formula, symmetry, system, theory, remark, result
Sc8C5, C2/m, "Zr substituting for Sc (site 2 of 3), 1 in 16", r2SCAN, -, lattice constant a 11.12 Å; lattice constant b 6.603 Å; lattice constant c 7.950 Å; mean distance from the doped site to its 3 nearest neighbours 2.177 Å; change in volume per atom -0.189 %
tetragonal Ba2Mg4SbSn3, P-4m2, -, r2SCAN, -, lattice constant a 4.982 Å; lattice constant c 11.88 Å
B1 InP, -, "P-site Ge (Ge_P), 1 in 16", r2SCAN, -, lattice constant a 5.510 Å; mean distance from the doped site to its 6 nearest neighbours 2.840 Å; change in volume per atom 0.953 %
monoclinic Hg3STe2, C2, -, r2SCAN, -, lattice constant a 7.829 Å; lattice constant b 4.685 Å; lattice constant c 10.10 Å
tetragonal Al4CuPd2, P4/mmm, -, r2SCAN, -, lattice constant a 4.216 Å; lattice constant c 5.950 Å
tetragonal GaGeNaS4, I-4, "Ge-site Fe (Fe_Ge), 1 in 4", HSE06, -, lattice constant a 6.242 Å; lattice constant c 8.697 Å; mean distance from the doped site to its 4 nearest neighbours 2.212 Å; change in volume per atom -1.648 %
monoclinic P3Sr, C2/m, "P-site Sn (Sn_P) (site 2 of 4), 1 in 24", r2SCAN, -, lattice constant a 11.68 Å; lattice constant b 7.441 Å; lattice constant c 8.670 Å; mean distance from the doped site to its 3 nearest neighbours 2.560 Å; change in volume per atom 1.986 %
Zr2ZnIn, I4/mmm, -, r2SCAN, -, lattice constant a 4.389 Å; lattice constant c 8.391 Å; density 7.453 g/cm³; mean distance to the nearest neighbour 3.036 Å; shortest distance between two atoms 3.036 Å
omega-Ti, -, "substitutional Li impurity (Li_Ti) (14-fold site), 2.78% Li", r2SCAN, -, lattice constant a 4.551 Å; lattice constant c 2.830 Å; mean distance from the doped site to its 14 nearest neighbours 2.972 Å; change in volume per atom -0.538 %
orthorhombic CHf3N2Nb, Imm2, -, r2SCAN, -, lattice constant a 4.445 Å; lattice constant b 4.558 Å; lattice constant c 9.121 Å; density 12.01 g/cm³; mean distance to the nearest neighbour 2.205 Å; shortest distance between two atoms 2.147 Å
tetragonal CoPt2V, P4/mmm, "Co-site Fe (Fe_Co), 1 in 8", PBEsol, doubtful, lattice constant a 3.755 Å; lattice constant c 3.728 Å; mean distance from the doped site to its 12 nearest neighbours 2.642 Å; change in volume per atom -0.025 %
triclinic AlAs5In6Sb2, P1, -, r2SCAN, -, lattice constant a 4.364 Å; lattice constant b 7.571 Å; lattice constant c 13.06 Å